First-principles data

m-hafnia, lanthanum-aluminum pair (La_Hf–Al_Hf), charge -1, spin 1/2, about C1 symmetry, nucleus: O with 1 Al at 1.87 Å, 1 O at 2.11 Å, 1 Hf at 2.13 Å and 1 La at 2.47 Å, with the most spin / r2SCAN on HSE06 geometries (remark: this charge is never the stable one; in a test radical the isotropic part was over 25% off the all-electron value) / isotropic ¹⁷O hyperfine coupling a -89.6 MHz / axial ¹⁷O hyperfine coupling b (A∥ = a + 2b) -75.7 MHz
α-Al2O3 (R-3c), Y on Al's site next to a vacancy of O, charge -1, spin 1/2, about C1 symmetry, nucleus: O with 3 Al at 1.80 to 1.92 Å and 1 Y at 2.27 Å, 2.27 Å from the atom with the most spin / hybrid DFT (HSE06) / isotropic ¹⁷O hyperfine coupling a -21.5 MHz / axial ¹⁷O hyperfine coupling b (A∥ = a + 2b) -4.81 MHz / quadrupole coupling eQVzz/h of ¹⁷O 2.92 MHz / field-gradient asymmetry η 0.47 / net spin on the atom (in its Voronoi cell) 0.041 electrons / net s spin on the atom (in its PAW sphere) 0.002 electrons